[RPBE on rescaled r2SCAN geometries] TiSi2 (#63), chlorine interstitial, p(Cl2) = 1 bar, compound formation neglected (remark: not checked against measurements): log10 of the solubility in Cl atoms per host atom (100 °C) = -85.8, log10 of the solubility in Cl atoms per host atom (400 °C) = -49.9, log10 of the solubility in Cl atoms per host atom (800 °C) = -33.2